Simulation summary

crystal, space group, method, remark, result
NaDyCl4, P-1, r²SCAN+rVV10, -, "highest vibration at Γ, without the longitudinal shift 282 cm⁻¹; strongest Raman line between 120 and 400 cm⁻¹ 280 cm⁻¹; scattering efficiency of the strongest Raman line between 120 and 400 cm⁻¹ 28.6 10⁻⁹ per cm and steradian; share of the strongest Raman line between 120 and 400 cm⁻¹ in the spectrum's area 16 %; scattering efficiency of all the Raman lines between 120 and 400 cm⁻¹, longitudinal ones aside 109.4 10⁻⁹ per cm and steradian"
Ho5S4, R-3m, r²SCAN, 4f levels left out, calculated band gap 0.00 eV